Calculated properties

formula; symmetry; system; method; remark; result
indium phosphide (InP); -; interstitial Cu; a hydrogen-like model (on r²SCAN's band mass); a hydrogen-like estimate; "position of the defect's donor level below E_CBM 0.01 eV; deepest defect level measured from the nearest band edge 0.01 eV"
monoclinic gallium oxide; -; substitutional Ni on the Ga site; r²SCAN, against HSE06's band edges; -; "position of the defect's donor level below E_CBM 2.58 eV; acceptor transition level relative to the valence band maximum 2.28 eV; deepest defect level measured from the nearest band edge 1.90 eV"
CdZn3Se4; P-43m; In on Cd's site; a hydrogen-like model (on r²SCAN's band mass); a hydrogen-like estimate; "position of the defect's donor level below E_CBM 0.02 eV; deepest defect level measured from the nearest band edge 0.02 eV"
gallium nitride (GaN); -; substitutional vanadium on the Ga site; r²SCAN, against HSE06's band edges; -; "position of the defect's donor level below E_CBM 1.18 eV; deepest defect level measured from the nearest band edge 1.27 eV"
wurtzite AlN; P63mc; C on N's site; r²SCAN, against HSE06's band edges; -; "position of the defect's donor level below E_CBM 4.67 eV; acceptor transition level relative to the valence band maximum 1.89 eV; deepest defect level measured from the nearest band edge 1.89 eV"